Formula & Functional & Energy relative to the initial configuration [eV] \\
\hline
Si: the Si(001) surface with 2 Ge, 1 Si and 2 H added, structure e0fc2a & PBEsol & -0.60 \\